[r2SCAN] LiIn [Pm-3m], (110) surface, 18.9 Å film: near-Fermi-level density of states (DOS, window half-width ≈ 0.2 eV) = 0.307 states/eV per atom
[PBE+D3] cubic In [No. 229], (110) surface plane, film thickness 16.2 Å: near-Fermi-level density of states (DOS, window half-width ≈ 0.2 eV) = 0.533 states/eV per atom